First-principles data

* amorphous Ga-Zn oxide (Ga:Zn = 2:1), O atom (of a hydroxyl; neighbours Ga at 1.88 Å (which has 4 O), Ga at 1.93 Å (5 O); H at 0.973 Å; 0.97 Å from the defect) at interstitial H (charge +1; as a hydroxyl; nearest metals Ga at 2.5 Å, Ga at 2.6 Å, Ga at 2.7 Å, Zn at 2.9 Å and Ga at 2.9 Å), 1 eV broadening, energy scale calibrated to ZnO's measured peak: r2SCAN with a full core hole (remark: not checked against measurements; a learned potential made the glass; includes a lasting rearrangement of the glass) X-ray absorption cross-section σ at O K-edge peak 1 of 2 1.43 Mb, O K-edge absorption cross section at the 2nd of 2 peaks 0.45 Mb
* zinc-blende ZnS (F-43m), N on S's site, net spin 1 μB at charge 0 and 0 μB at charge -1: DFT-HSE06 (remark: such energies were too low in their lab check) E_em^vert (e⁻ capture, initial q = 0) 1.26 eV, vertical photoionisation energy for hole release from charge state 0 2.12 eV